Q: What does r²SCAN give for the Y-Th-Pd compound YThPd6 [P4/mmm, no. 123]?
A: The n(Pd 4d) per atom summed over filled states is 9.3 and the Pd 4d-band center vs. EF (occupied states) is -3.11 eV.